{"compound": "stibnite S3Sb2", "space_group": "Pnma", "system": "Si replacing Sb, 4c site, 5 S neighbors, mean distance 2.70 Å, chemical potentials giving the lowest formation energy: Δμ(Si) = -1.19 eV, Δμ(Sb) = 0 eV (elemental references)", "method": "r²SCAN+rVV10 with HSE06 band edges", "remark": "not checked against measurements", "formation energy (charge +1, Fermi level at VBM) [eV]": 0.09, "formation energy (charge 0, Fermi level at VBM) [eV]": 1.68, "formation energy (charge -1, Fermi level at VBM) [eV]": 2.87, "midgap formation energy [eV]": 1.00}
{"compound": "wurtzite GaN", "space_group": "P63mc", "system": "interstitial W, charge +2, spin 1, about Cs symmetry, nucleus: Ga with 3 N at 1.87 to 2.09 Å, 1 W at 2.38 Å and 5 Ga at 2.45 to 2.72 Å, part of the defect, 2.38 Å from the atom with the most spin", "method": "HSE06 hybrid DFT", "CQ(⁶⁹Ga) [MHz]": -67.1, "asymmetry parameter η": 0.62, "integrated spin magnetization in the atom's Voronoi volume [electrons]": 0.016, "s-orbital spin population in the atom's PAW sphere [electrons]": -0.027, "atomic p spin population ρp (PAW sphere) [electrons]": -0.007, "d contribution to the site's PAW-sphere spin magnetisation [electrons]": 0.013}
{"compound": "perovskite BaTiO3 with 6 La for Ba and 6 Al for Ti in 8 formula units", "system": "one quasi-random cell, stress-free, space group Ama2, pseudocubic axes a ≤ b ≤ c", "method": "PBEsol on r²SCAN+rVV10 geometries", "remark": "not checked against measurements", "average BEC of Al along a [e]": 2.97, "site-averaged b-axis Born effective charge of aluminum [e]": 3.24, "mean Z*cc(Al) [e]": 3.24, "average BEC of Ti along a [e]": 6.73, "site-averaged b-axis Born effective charge of titanium [e]": 5.41, "mean Z*cc(Ti) [e]": 5.41}
{"compound": "(111) face of bare rhodium", "system": "ordered monolayer of the thiol C11H25NS (R-SH → RS* + ½ H2, R = 11-aminoundecyl), molecular coverage 4.02 nm⁻², 1 per periodic cell", "method": "BEEF-vdW on rev-vdW-DF2 geometries", "remark": "this kind of calculation missed its lab check; such changes were mostly too negative", "Φ_coated − Φ_uncoated [eV]": -2.35}
{"compound": "BN", "space_group": "F-43m", "system": "C on B's site next to O on N's site, charge +1, spin 1/2, about C3v symmetry, nucleus: B with 1 O at 1.53 Å and 3 N at 1.53 to 1.55 Å, 2.91 Å from the atom with the most spin, mean of 3 alike", "method": "HSE06 hybrid DFT", "remark": "in a test radical the isotropic part was over 25% off the all-electron value", "boron-11 hyperfine tensor eigenvalue closest to zero [MHz]": 0.89, "intermediate-magnitude principal value of A(¹¹B) [MHz]": -2.03, "largest-magnitude principal value of the ¹¹B hyperfine tensor [MHz]": -2.63, "part of the ¹¹B hyperfine constant a_iso due to core-electron spin polarization [MHz]": -0.05}
{"compound": "GaP", "system": "N replacing P neighboring O replacing P, charge 0, spin 1/2, about Cs symmetry, nucleus: Ga with 4 P at 2.36 Å, 3.89 Å from the atom with the most spin, mean of 2 alike", "method": "PBEsol on HSE06 geometries", "integrated spin magnetization in the atom's Voronoi volume [electrons]": 0.019}
{"compound": "a-In2O3", "system": "H atom (of a hydroxyl; nearest O at 1.004 and 1.67 Å; its O has In at 2.22 Å (which has 6 O), In at 2.24 Å (4 O), In at 2.46 Å (6 O)) at interstitial H (charge -1; as a hydroxyl; nearest metals In at 2.5 Å, In at 2.6 Å, In at 2.7 Å, In at 2.8 Å and In at 2.9 Å)", "method": "r2SCAN meta-GGA", "remark": "such values missed their lab check, which had only other elements; a learned potential made the glass; it may ionize in a larger cell; metals trap two of the electrons, and in HSE06 such forms are almost never as stable as charge +1; includes a lasting rearrangement of the glass", "C_Q(²H) [MHz]": 0.185, "electric field gradient asymmetry parameter": 0.06}
{"compound": "a-In-Zn-O (cation ratio In:Zn = 2:1)", "system": "O atom (bonded to 4 In; 3.34 Å from the defect) at interstitial H (charge -1; as a hydroxyl; nearest metals Zn at 2.4 Å, In at 2.8 Å, In at 2.9 Å, In at 3.0 Å and In at 3.1 Å)", "method": "LAK on r²SCAN geometries", "remark": "such values missed their lab check; a learned potential made the glass; metals trap two of the electrons, and in HSE06 such forms are almost never as stable as charge +1", "electric quadrupole coupling constant C_Q of the O-17 nucleus [MHz]": 1.12}
{"compound": "4H-CSi", "space_group": "P6_3mc", "system": "Mo replacing Si, 4H polytype, charge 0, spin 1, on the quasi-cubic site of Si, about C3v symmetry, nucleus: C with 4 Si at 1.88 to 1.89 Å, 4.35 Å from the atom with the most spin, mean of 6 alike", "method": "PBEsol on HSE06 geometries", "A_iso(¹³C) [MHz]": 1.92, "dipolar ¹³C hyperfine coupling constant T (A∥ = a_iso + 2T) [MHz]": 0.33, "integrated spin magnetization in the atom's Voronoi volume [electrons]": 0.004}
{"compound": "polar orthorhombic (Pca21) Hf0.75Zr0.25O2 with Si on 6.25% of the cation sites", "system": "stress-free, one quasi-random Hf23Zr7Si2O64 cell", "method": "r²SCAN+rVV10", "remark": "not checked against measurements; uncertain, as one strain is very soft", "polycrystalline bulk modulus in the Hill approximation [GPa]": 192, "shear modulus G (VRH) [GPa]": 89}
{"compound": "β-N4Si3", "system": "C replacing Si neighboring Ti replacing Si, charge 0, atom: Ti with 4 N at 1.88 to 1.92 Å, part of the defect", "method": "HSE06 ΔSCF on r²SCAN geometries", "remark": "such values missed their lab check, which had only other elements", "Ti 2p core-level binding energy shift relative to substitutional Ti on the Si site in charge state 0 [eV]": 0.00}
{"compound": "Si", "system": "Pt at a substitutional site neighboring a C interstitial, net spin moment: 0 μB for charge 0, 1 μB for charge -1, metastable defect configuration for charge -1", "method": "HISS", "remark": "the same atoms are lower as another defect; the spin is unsure; such values missed their lab check", "relaxation energy in charge state 0, from the equilibrium geometry of charge state -1 [eV]": 0.07, "SHR in charge state 0, from the geometry of charge state -1": 3.2, "accepting-mode phonon energy ħΩ for charge state 0, along the 0/-1 configuration coordinate [meV]": 23, "relaxation energy in charge state -1, from the equilibrium geometry of charge state 0 [eV]": 0.07, "SHR in charge state -1, from the geometry of charge state 0": 3.1, "accepting-mode phonon energy ħΩ for charge state -1, along the 0/-1 configuration coordinate [meV]": 24}
{"compound": "SiO2 on Si0.75Ge0.25(001) with the in-plane lattice parameter of the Si0.75Ge0.25 fixed to that of Si", "system": "Si dangling bond (backed by two Si and one Ge, a centre of the Pb family) near the interface, 0.9 Å into the Si0.75Ge0.25 from interface 1, total charge 0, reaction: Si-F + H2O → Si-OH + HF", "method": "HISS + transition-state theory with a kT/h prefactor", "remark": "one path at one site in one model; the reactants have a lower arrangement; not checked against measurements", "log10 of the ZPE-corrected forward rate constant in s⁻¹ at 125 °C": 2.2, "log10 of the ZPE-corrected forward rate constant in s⁻¹ at 400 °C": 6.8}
{"compound": "hydrogenated amorphous silicon carbide (SiC:H) with 42% H (modelled as Si40C44H60)", "system": "reaction Si-C + HCl → Si-Cl + H-C of one molecule with one Si-C bond, at one 1.92 Å bond picked as typical, with the attacked Si bonded to 4 C, and the leaving C to 2 H and 2 Si at angles of 103°, 109° and 120° to the bond", "method": "PBE0-D3(BJ) on r²SCAN+rVV10 geometries", "remark": "the glass is a bond-switching model", "calculated band gap at Γ of the host cell before the molecule is added [eV]": 4.47, "calculated Eg (supercell, Γ, pre-reaction complex) [eV]": 4.48, "calculated transition-state band gap at Γ [eV]": 4.42, "calculated HOMO–LUMO gap of the product cell at Γ [eV]": 4.17}
{"compound": "reaction RuO(a) → Ru(a) + O(a) on RuAl(110) with a mixed Al/Ru termination", "method": "optB88-vdW//rev-vdW-DF2", "remark": "the same calculation in rev-vdW-DF2 missed its lab check", "activation energy from the adsorbed reactant [eV]": 0.16}
{"compound": "[HfCl3(H2O)4]+ in aqueous media", "system": "PBPY-7, singlet", "method": "ωB97M-V/SMD//B3LYP-D4 with no outer waters", "minimum Hf–Cl Wiberg bond order": 0.79, "max Wiberg BO for Hf–Cl bonds": 0.80, "lowest Wiberg index between hafnium and an aqua ligand": 0.36, "greatest Hf–Ow Wiberg index among the water ligands": 0.43}
{"compound": "Re", "space_group": "P6_3/mmc", "system": "Li_Re at the (0001) I2 stacking fault", "method": "RPBE on r²SCAN geometries", "remark": "not checked against measurements", "E_seg at the site nearest the fault plane, negative for binding [eV]": -0.026, "ΔE_seg (most favorable site near the fault, negative = segregation favored) [eV]": -0.067}
{"compound": "reaction of adsorbed MoO2Br2 with adsorbed Zn to give adsorbed MoO2Br and adsorbed ZnBr on Mo(110) pre-covered with 14.3 Zn atoms per nm²", "system": "periodic surface cell of 1.12 square nanometres", "method": "r²SCAN+rVV10//rev-vdW-DF2", "remark": "the same calculation in rev-vdW-DF2 missed its lab check on clean surfaces' barriers; the top lies below the separated reactants or products", "Ea relative to separately adsorbed reactants [eV]": -0.02}
{"compound": "rutile GeO2", "system": "Mg interstitial, +2 charge state, 1 × 10²⁰ defects per cm³, excluding scattering by free carriers, isotropic average", "method": "r²SCAN + T-matrix and Boltzmann transport", "remark": "this method missed its lab check on dopants that give free carriers; the defect's scattering is probably a little low", "reduction in lattice thermal conductivity at 300 K [%]": 37, "added lattice thermal resistivity Δ(1/κL) at 300 K [m K/kW]": 11}
{"compound": "a-In-Ga-O (cation ratio In:Ga = 1:5)", "system": "Ga atom (with a share of the trapped electrons; neighbours O at 1.87, 1.91 and 1.96 Å; nearest metal Ga at 2.66 Å; 1.73 Å from the defect) at an O vacancy (charge 0; the missing O was bonded to 1 In and 2 Ga; nearest metals Ga at 1.5 Å, Ga at 1.7 Å, In at 2.2 Å, Ga at 3.5 Å and Ga at 3.6 Å)", "method": "r2SCAN meta-GGA", "remark": "such values missed their lab check; a learned potential made the glass", "⁷¹Ga quadrupole coupling C_Q (eQV_zz/h) [MHz]": 20.0, "electric field gradient asymmetry parameter": 0.42}
{"compound": "AsGa", "system": "Ga-on-As antisite defect neighboring a Li interstitial, charge -1, C3v symmetry, local vibrational mode: the 3rd highest of 3, mostly of atoms other than the defect's Li", "method": "r2SCAN meta-GGA", "remark": "may lie within the host's longitudinal optical band", "Δω_harm (⁷Li → ⁶Li at the defect) [cm⁻¹]": 1.1}
{"compound": "amorphous In-Zn oxide (In:Zn = 1:5)", "system": "O atom (neighbours Zn at 1.94 Å (which has 3 O), Zn at 1.97 Å (4 O), Zn at 2.04 Å (4 O), In at 2.14 Å (5 O); 2.63 Å from the defect) at interstitial H (charge -1; as H on metal; nearest metals Zn at 1.6 Å, Zn at 1.6 Å, Zn at 2.6 Å, Zn at 2.7 Å and Zn at 2.9 Å)", "method": "LAK on r²SCAN geometries", "remark": "such values missed their lab check; a learned potential made the glass; the structure isn't a minimum in HSE06; usually not the lowest form at this charge; includes a lasting rearrangement of the glass", "electric quadrupole coupling constant C_Q of the O-17 nucleus [MHz]": -1.83, "electric field gradient asymmetry parameter": 0.48}
{"compound": "reaction Hf(CH3O)(MeCp)2N* → Hf(MeCp)2N* + CH3O* on Hf/N-terminated HfN(100)", "method": "r²SCAN+rVV10//rev-vdW-DF2", "remark": "this method puts whole depositions too far uphill; an adsorbate's ring lies on the surface, and has nearly left its metal", "reaction energy E_rxn, non-interacting separate adsorbates [eV]": 0.05}
{"compound": "interstitial In near the a-HfO2/a-InGaZn4O7 interface", "system": "1.6 Å into the amorphous InGaZn4O7 from interface 1, bonded to 5 O at charge +3, Fermi level at the VBM of amorphous InGaZn4O7, against tetragonal In", "method": "HSE06 hybrid DFT", "remark": "one site in one model; includes a wider rearrangement of the stack; not converged with the cell's size; a hybrid's energy for a metal is a doubtful reference; not checked against measurements", "defect formation energy in charge state +3 [eV]": -7.07}
{"compound": "single interstitial Zn atom in a-TiB2", "system": "seeded in the largest open-volume sites and relaxed, site-averaged", "method": "PBEsol on r²SCAN geometries", "remark": "not checked against measurements; a learned potential made the glass; the glass settled further at some sites; an estimate, as the glass settled further at some sites", "insertion energy relative to bulk Zn [eV]": 0.29}
{"compound": "clean (111) surface of copper", "system": "C atom (bonded to 3 H and N; one of 6 alike) of intact adsorbed P(NMe2)3, surface concentration Γ = 1.14 nm⁻²", "method": "r²SCAN on r²SCAN+rVV10 geometries", "remark": "the hole is probably overscreened in this small cell", "C Bader charge (core-hole state, incl. hole charge) [e]": -0.78, "Bader electron gain ΔN of the adsorbate in response to core ionization (overestimates the transferred charge)": 0.48}
{"compound": "intermediate in the aqueous cleavage of the Si-N bond of Si(OSiH3)2(NH2)-NHSiH3 (a cluster model of silicon oxynitride) by OH⁻ with N(CH3)4⁺", "system": "3 further explicit waters, etchant at 1 mol/L, its parts already together, associative path; at this point: adduct", "method": "B3LYP-D4/C-PCM", "Si–N(leaving group) distance [Å]": 1.741}
{"compound": "a-In-Zn-O (cation ratio In:Zn = 1:1)", "system": "O atom (bonded to 1 In and 3 Zn; 3.29 Å from the defect) at an O vacancy with one H 2.0 Å away (charge -1; as H on metal; the missing O was bonded to 1 In and 3 Zn; the metals nearest to the vacant site are In at 1.6 Å, Zn at 1.9 Å, Zn at 2.1 Å, Zn at 2.6 Å and Zn at 3.3 Å)", "method": "LAK on r²SCAN geometries", "remark": "such values missed their lab check; a learned potential made the glass; it may ionize in a larger cell; metals trap two of the electrons, and in HSE06 such forms are almost never as stable as charge +1", "electric quadrupole coupling constant C_Q of the O-17 nucleus [MHz]": 2.85}
{"compound": "polar orthorhombic (Pca21) ZrO2 with Ga on 6.25% of the cation sites and compensating vacancies on 1.56% of the O sites", "system": "(111) film at +2% biaxial strain, one quasi-random Zr30Ga2O63 cell, uniform polarization reversal through the tetragonal structure", "method": "HSE06 on r²SCAN+rVV10 geometries", "remark": "not checked against measurements; the tetragonal structure is distorted; the reversed state isn't stable", "barrier to the t-phase [meV per formula unit]": 11.7}
{"compound": "a-Ga-Zn-O (cation ratio Ga:Zn = 1:5)", "system": "Zn atom (bonded to 4 O; 3.14 Å from the defect) at an O vacancy with one H 2.3 Å away (charge -1; as H on metal; the missing O was bonded to 1 Ga and 3 Zn; the metals nearest to the vacant site are Zn at 1.3 Å, Ga at 1.5 Å, Zn at 2.0 Å, Zn at 2.4 Å and Zn at 3.5 Å)", "method": "r2SCAN meta-GGA", "remark": "such values missed their lab check; a learned potential made the glass; metals trap two of the electrons, and in HSE06 such forms are almost never as stable as charge +1", "QCC C_Q for Zn-67 [MHz]": 31.2, "electric field gradient asymmetry parameter": 0.61}
{"compound": "single Cu adatom at a densely packed step edge of Nb(110)", "method": "transition-state theory on PBEsol", "remark": "the same calculation in r2SCAN+rVV10 missed its lab check on barriers", "k_terrace per path for hopping (T = 25 °C) [s⁻¹]": 1.2e+07, "k_terrace per path for hopping (T = 100 °C) [s⁻¹]": 1.2e+08, "k_terrace per path for hopping (T = 250 °C) [s⁻¹]": 1.7e+09, "k_terrace per path for hopping (T = 400 °C) [s⁻¹]": 7.5e+09}
{"compound": "crystalline GaAlAs2 (P-4m2) with 3.4×10²⁰ cm⁻³ of C impurities at 3.12% Al-site occupancy", "system": "ordered alloy, neutral dopants in a periodic supercell, undoped r2SCAN lattice parameters, without SOC", "method": "LAK on r²SCAN geometries", "remark": "not checked against measurements; one dopant per cell can't show mixed charge states", "host-band free-carrier density normalised to the dopant density": 0.00}